| crystal | space group | theory | remark | formation energy [eV/atom] |
|---|---|---|---|---|
| PbSi5C3Ge3 | Pm | PBE | doubtful: it includes the strain energy of another functional's geometry | 0.25 |